| Formula | Symmetry | Case | Method | Remark | Total-energy difference E − E(ordered R-3m) [meV per atom] |
|---|---|---|---|---|---|
| Pb2SnCdTe4 | R3m | R3m order with 20% unlike pairs | MS-B86bl | doubtful: it includes the strain energy of another functional's geometry | 1.733 |